formula & symmetry & method & magnetisation [T] & spin polarisation at Fermi level [%] \\
\hline
ordered Ni3Ga0.2Al0.8 & P4/mmm, no. 123 & r2SCAN meta-GGA & 0.24 & -60 \\